Calculations on YAsS (P4/nmm, no. 129) with G0W0 from HSE06 with spin-orbit coupling yield a classification margin from one-shot GW of 1.40 eV.